Br at the Mo(001)/TiN(001) coincidence interface (area per solute 0.79 nm², supercell with 8:9 surface cells, rotation angle 45°, in-plane strains in TiN of -0.7% and -0.7%) was studied in r²SCAN (remark: not checked against measurements; an idealized interface, with no sites tried inside the TiN), where its solute segregation energy to the free TiN fracture surface relative to a substitutional site in bulk Mo (negative if bound) equals -5.98 eV.
Within r²SCAN, Sb at the bcc Mo Σ5 (210)[001] symmetric tilt GB (solute concentration at the boundary of 1 atom/0.89 nm²) (remark: not checked against measurements) is found to have a solute energy at the fracture surface, left in place after cleavage, relative to substitutional solution in bulk Mo (negative = segregates) of -2.70 eV.